First-principles data

D022 VAl3 (I4/mmm) by PET-OMat-S (machine-learned potential) -> volume per atom 15 Å³ per atom
ZrTiPdSi3 (Amm2) by GGA-PBE -> volume per atom 16 Å³ per atom